Computed values

| crystal | space group | case | functional | quadrupole coupling eQVzz/h of ⁶⁷Zn [MHz] | field-gradient asymmetry η | net spin on the atom (in its Voronoi cell) [electrons] | net s spin on the atom (in its PAW sphere) [electrons] | net p spin on the atom (in its PAW sphere) [electrons] |
|---|---|---|---|---|---|---|---|---|
| wurtzite zinc(II) oxide | P6_3mc, No. 186 | vanadium substituting for Zn, charge +2, spin 1/2, about Cs symmetry, nucleus: Zn with 4 O at 1.93 to 2.09 Å, 3.31 Å from the atom with the most spin, mean of 2 alike | DFT-HSE06 | 22.4 | 0.16 | 0.003 | 0.001 | 0.001 |